{"formula": "H-terminated Ge(111) (one H per surface Ge atom)", "case": "etch step (*Ge)GeH3 + *Ge-H → *Ge + *Ge + GeH4(g) (GeH4 leaving, with a neighbour's H; once the site has reacted with 2 H2), cell area 1.25 nm²", "xc": "HSE06-D3(BJ)//r2SCAN+rVV10", "remark": "r2SCAN+rVV10 missed its lab check on desorption; may include the relief of strain in an etched pit", "ΔE for the reaction giving separated products [eV]": 1.26, "desorption energy of the gas-phase product [eV]": 0.31}
{"formula": "TS of the protolysis SiH2ClN(CH3)2(g) + HCl(g) → SiHCl2N(CH3)2(g) + H2(g)", "case": "singlet-state reaction", "xc": "ωB97X-D3(BJ)", "imaginary frequency magnitude [cm⁻¹]": 692, "r(Si–H) for the extra bond linking the two reactants [Å]": 1.82, "order of the additional silicon-hydrogen bond between the two reacting species from Mayer analysis": 0.20, "Hirshfeld charge of the first reactant fragment [e]": 0.20}
{"formula": "In-Ga-O in the amorphous phase (In:Ga at. ratio 1:5)", "case": "O atom (bonded to 1 In and 2 Ga at 1.84 to 2.08 Å), quenched sample no. 3, free of defects", "xc": "LAK on r2SCAN geometries", "remark": "such values missed their lab check; a learned potential made the glass", "oxygen-17 quadrupolar coupling C_Q [MHz]": 4.23}
{"formula": "(010) β-Ga2O3 hydroxylated to 5.8 bridging and 5.8 terminal OH/nm²", "case": "O atom (in CHO2; bonded to C; accepting an H bond from O) of reacted HCOOH (split into CHO2 (on Ga) and H (on O)), adsorption density 0.73 nm⁻²", "xc": "r2SCAN+rVV10", "remark": "other products may be lower", "bond distance R(O–C) [Å]": 1.24, "acceptor···H separation in the H bond accepted from O–H [Å]": 1.45, "height above the topmost non-hydrogen atom of the adsorbate-free surface [Å]": 1.0}
{"formula": "bare monoclinic HfO2(-111)", "case": "gain peak (mostly the antisymmetric deformation of CH3 bonded to Si) in the infrared difference spectrum (after less before, reacting groups only, field normal to the surface, 20 cm-1 line width) of the step SiMe3Cl → SiMe3* + Cl*, 1.3 nm² cell", "xc": "r2SCAN+rVV10", "remark": "not checked against measurements; the product may have lower forms", "IR band strength gained per cell, quoted for a single line with the same peak height [km/mol]": 4.3}
{"formula": "a-In–Ga–Zn–O with cation ratio In:Ga:Zn = 1:4:1", "case": "O atom (bonded to 3 Ga; 2.85 Å from the defect) at an O vacancy (charge 0; the missing O was bonded to 2 Ga and 1 Zn; nearest metals Zn at 1.3 Å, Ga at 1.5 Å, Ga at 2.9 Å, Ga at 3.2 Å and Ga at 3.3 Å)", "xc": "r2SCAN", "remark": "not checked against measurements; a learned potential made the glass; with the core hole its sign may differ", "O 1s binding energy shift without final-state effects, relative to the O average in the defect-free film [eV]": 0.24, "ΔEB(O 1s, initial state) with respect to the same site in the defect-free cell [eV]": 0.12}
{"formula": "reaction [Fe(H2O)6]³⁺ + C6H12NO4⁻ ⇌ [Fe(C6H12NO4)(H2O)2]²⁺ + 4 H2O in aqueous solution", "case": "ligand, in any protonation state: bicinate", "xc": "ωB97M-V/SMD//B3LYP-D4 with no outer waters", "remark": "this method missed its lab check; the method's mean absolute error on like measurements is 9.3 log units", "log stability constant (log₁₀ K) at 25 °C": 26.7, "standard Gibbs energy of reaction (ΔrG°) at 25 °C [kJ/mol]": -152.4}
{"formula": "a-In–Ga–Zn–O with cation ratio In:Ga:Zn = 2:3:1", "case": "O atom (bonded to 2 In and 1 Ga; 3.45 Å from the defect) at an O vacancy holding one H (charge +1; as H on metal; the missing O was bonded to 2 In and 2 Ga; nearest metals Ga at 1.9 Å, Ga at 2.4 Å, In at 2.4 Å, In at 2.8 Å and In at 3.4 Å)", "xc": "r2SCAN", "remark": "not checked against measurements; a learned potential made the glass; without the cell's charged background, about 0.2 eV higher per unit of positive charge; with the core hole its sign may differ", "O 1s binding energy shift without final-state effects, relative to the O average in the defect-free film [eV]": -0.42, "ΔEB(O 1s, initial state) with respect to the same site in the defect-free cell [eV]": -0.05}
{"formula": "a-WO3", "case": "one N2 molecule", "xc": "rev-vdW-DF2 on r2SCAN+rVV10 geometries", "remark": "not checked against measurements; a learned potential made the glass; its cells are open ones, with large voids; in some cells the gas only turns or shifts at the saddle, or a lower path may be missing, or the top is approximate, as no saddle converged, or what the saddle joins is unconfirmed, or counted from a lower form of the glass, or the barrier is only a lower bound for its path", "migration barrier from the lowest-energy site to the highest saddle point on the most favorable path through the glass, median across 3 simulation cells [eV]": 0.12}
{"formula": "amorphous Ga-Zn oxide (Ga:Zn = 1:1)", "case": "O atom (bonded to 2 Ga and 1 Zn at 1.85 to 1.94 Å), defect-free, quenched sample 4", "xc": "LAK on r2SCAN geometries", "remark": "such values missed their lab check; a learned potential made the glass", "oxygen-17 quadrupolar coupling C_Q [MHz]": 5.31}
{"formula": "the intermediate in the aqueous cleavage of the Si-O bond of Si(OH)3-OTi(OH)3 (a cluster model of a silicate of Ti) by HF with H3O⁺", "case": "3 further explicit waters, etchant at 1 mol/L, its parts already together, associative path; at this point: adduct", "xc": "B3LYP-D4/C-PCM", "interatomic distance r(Si-O) for the bond to the departing group [Å]": 1.775, "Si–F distance to the incoming group [Å]": 1.724, "entering group–reaction centre–leaving group bond angle [°]": 179}
{"formula": "gaseous AlH(OH)2", "case": "name: hydridodihydroxoaluminium", "xc": "G0W0@ωB97X-D3(BJ)//ωB97X-D3(BJ)", "remark": "not checked against measurements", "electron binding energy of occupied level 2, numbered downward from the highest with degenerate levels taken together [eV]": 12.1, "electron binding energy of occupied level 3, numbered downward from the highest with degenerate levels taken together [eV]": 12.7, "electron binding energy of occupied level 4, numbered downward from the highest with degenerate levels taken together [eV]": 12.8, "electron binding energy of occupied level 5, numbered downward from the highest with degenerate levels taken together [eV]": 13.7, "electron binding energy of occupied level 6, numbered downward from the highest with degenerate levels taken together [eV]": 17.2, "electron binding energy of occupied level 7, numbered downward from the highest with degenerate levels taken together [eV]": 17.9}